First-principles data

Be$_{2}$PdZr$_{2}$ (P4/mbm, #127) by r2SCAN → abs(C$_{Q}$) for Pd 222 MHz, highest-frequency Pd NQR line 66.6 MHz, electric field gradient V$_{zz}$ at Be 0.12 ×10²¹ V/m², η$_{Q}$(Be) 0.26, abs(C$_{Q}$) for Be 0.153 MHz, highest-frequency Be NQR line 0.077 MHz
ErPdGa (Pnma) by r2SCAN → abs(C$_{Q}$) for Ga 31.7 MHz, highest-frequency Ga NQR line 15.9 MHz